First-principles data

hydroxylated monoclinic ZrO2(-111), with 4.5 bridging OH per nm², reaction [C4H10O3P]H* + Hf(NMe2)4 → [C4H10O3P]Hf(NMe2)3* + HNMe2 (Hf(NMe2)4 = tetrakis(dimethylamido)hafnium) at a full inhibitor layer of butylphosphonic acid (bound by BuPO3H2 + OH* → PC4H10O3* + H2O; 4.5 per nm²), less one molecule per cell,, 1.33 nm² cell, gas at 10 Pa by transition-state theory on optB88-vdW//r²SCAN+rVV10 (remark: not checked against measurements; from a constrained structure, not a true saddle; the reference layer relaxed to a lower form; the top may be a constrained point on the way into the layer; with estimated vibrations) -> Arrhenius activation energy of the reaction from the adsorbed state (250 °C) 0.08 eV, log10 of the rate constant of the reaction from the adsorbed state in s⁻¹ (250 °C) 6.3, log10 of the reaction probability per collision (250 °C) -2.8
gas-phase dissociative electron attachment e⁻ + Zr(CH2SiMe3)Cl3 → ZrCl3 + CH2SiMe3⁻ by r²SCAN-D4//ωB97X-D3(BJ) (remark: not checked against measurements) -> thermochemical threshold energy at 0 K 2.33 eV